Computed values

[r2SCAN meta-GGA] SrAu3Ga (P63/mmc): gold electric field gradient (Vzz) = -26.4 ×10²¹ V/m², asymmetry parameter of the electric field gradient at Au = 0.24
[r2SCAN meta-GGA] CaGeIrSi2 (I4mm, #107): iridium electric field gradient (Vzz) = -4.91 ×10²¹ V/m², asymmetry parameter of the electric field gradient at Ir = 0.00
[r2SCAN meta-GGA] AuNSc4Sn (Cmcm, #63): gold electric field gradient (Vzz) = 38.9 ×10²¹ V/m², asymmetry parameter of the electric field gradient at Au = 0.23, abs(CQ) for Au = 514 MHz, highest NQR transition frequency for Au = 259 MHz
[r2SCAN meta-GGA] Sr2Pt4Zn3Si (P-4m2): silicon electric field gradient (Vzz) = -0.58 ×10²¹ V/m²
[r2SCAN meta-GGA] AuBi2Pd (P-3m1, #164): gold electric field gradient (Vzz) = -17.7 ×10²¹ V/m², asymmetry parameter of the electric field gradient at Au = 0.00
[r2SCAN meta-GGA] AuZn4 (I4/m): gold electric field gradient (Vzz) = 4.67 ×10²¹ V/m², asymmetry parameter of the electric field gradient at Au = 0.00, abs(CQ) for Au = 61.7 MHz, highest NQR transition frequency for Au = 30.9 MHz
[r2SCAN meta-GGA] AuIn2Mg5Pd2 (P4/mbm, #127): gold electric field gradient (Vzz) = -4.35 ×10²¹ V/m², asymmetry parameter of the electric field gradient at Au = 0.00
[r2SCAN meta-GGA] BaPdAu2 (R-3m): gold electric field gradient (Vzz) = 31.8 ×10²¹ V/m², asymmetry parameter of the electric field gradient at Au = 0.00, abs(CQ) for Au = 420 MHz, highest NQR transition frequency for Au = 210 MHz
[r2SCAN meta-GGA] Ga9La3Pt2 (Immm, #71): platinum electric field gradient (Vzz) = 3.95 ×10²¹ V/m², asymmetry parameter of the electric field gradient at Pt = 0.39
[r2SCAN meta-GGA] CuPtSb (Cmce, #64): platinum electric field gradient (Vzz) = -15.9 ×10²¹ V/m², asymmetry parameter of the electric field gradient at Pt = 0.76
[r2SCAN+rVV10] spinel CdSe4Yb2: cadmium electric field gradient (Vzz) = 0.75 ×10²¹ V/m², asymmetry parameter of the electric field gradient at Cd = 0.02, selenium electric field gradient (Vzz) = 11.3 ×10²¹ V/m², asymmetry parameter of the electric field gradient at Se = 0.10
[r2SCAN meta-GGA] HfPt2Sr (P4/mmm, #123): hafnium electric field gradient (Vzz) = 13.5 ×10²¹ V/m²
[r2SCAN meta-GGA] Ag2Au6Sb (C2/m): silver electric field gradient (Vzz) = -0.49 ×10²¹ V/m², asymmetry parameter of the electric field gradient at Ag = 0.87
[r2SCAN+rVV10] Br7HgRb4 (C2/m, #12): mercury electric field gradient (Vzz) = 44.6 ×10²¹ V/m², asymmetry parameter of the electric field gradient at Hg = 0.96, abs(CQ) for Hg = 418 MHz, highest NQR transition frequency for Hg = 239 MHz
[r2SCAN meta-GGA] GeIr2Li6 (R-3m, #166): iridium electric field gradient (Vzz) = -18.4 ×10²¹ V/m², asymmetry parameter of the electric field gradient at Ir = 0.00
[r2SCAN meta-GGA] Hg6O7Si2 (C2/m, #12): silicon electric field gradient (Vzz) = 1.45 ×10²¹ V/m²
[r2SCAN meta-GGA] IrNiRhSc (Pmmm, #47): iridium electric field gradient (Vzz) = -13.1 ×10²¹ V/m², asymmetry parameter of the electric field gradient at Ir = 0.29
[r2SCAN meta-GGA] AgAuBaSr (Amm2, #38): gold electric field gradient (Vzz) = -12.9 ×10²¹ V/m², asymmetry parameter of the electric field gradient at Au = 0.01
[r2SCAN meta-GGA] MgO6OsRh (P4_2nm, #102): osmium electric field gradient (Vzz) = -18.9 ×10²¹ V/m², asymmetry parameter of the electric field gradient at Os = 0.66, abs(CQ) for Os = 394 MHz, highest NQR transition frequency for Os = 211 MHz
[r2SCAN meta-GGA] PtSc5Zn4 (P4/mmm, #123): platinum electric field gradient (Vzz) = -9.55 ×10²¹ V/m², asymmetry parameter of the electric field gradient at Pt = 0.00
[r2SCAN+rVV10] HgP2 (P6_3/mmc, #194): mercury electric field gradient (Vzz) = 8.22 ×10²¹ V/m², asymmetry parameter of the electric field gradient at Hg = 0.00, abs(CQ) for Hg = 76.9 MHz, highest NQR transition frequency for Hg = 38.5 MHz
[r2SCAN meta-GGA] Au10Cu2La (Fmmm, #69): lanthanum electric field gradient (Vzz) = 0.35 ×10²¹ V/m², asymmetry parameter of the electric field gradient at La = 0.80
[r2SCAN meta-GGA] Au2CuZn2Zr (P-3m1, #164): gold electric field gradient (Vzz) = 17.4 ×10²¹ V/m², asymmetry parameter of the electric field gradient at Au = 0.00, abs(CQ) for Au = 231 MHz, highest NQR transition frequency for Au = 115 MHz
[r2SCAN meta-GGA] CdIn2IrRb (P4/mmm, #123): iridium electric field gradient (Vzz) = -0.53 ×10²¹ V/m², asymmetry parameter of the electric field gradient at Ir = 0.00